First-principles data

| Compound | Symmetry | Theory | Remark | Result |
|---|---|---|---|---|
| NbLuO4 | F-43m, #216 | DFT (PBEsol) | doubtful | hole conductivity effective mass (directional harmonic mean) 1.901 m₀ |
| AuSc2O2 | I4/mmm, #139 | DFT (PBEsol) | - | C33 168.4 GPa; C44 27.89 GPa; Drude plasma energy ħω_p averaged over directions 4.336 eV; intraband plasma energy for polarisation parallel to the basal plane 5.292 eV; c-axis Drude plasma frequency 0.621 eV; orientation-averaged ρλ product 20.62 10⁻¹⁶ Ω m² |